{"compound": "GaSbSeTe2", "space_group": "R3m, rhombohedral", "method": "PBE+D3(BJ)", "V/N [Å³ per atom]": 27.0}
{"compound": "Co8PrAs5", "space_group": "Pmmn, orthorhombic", "method": "DFT-PBE", "V/N [Å³ per atom]": 13.9}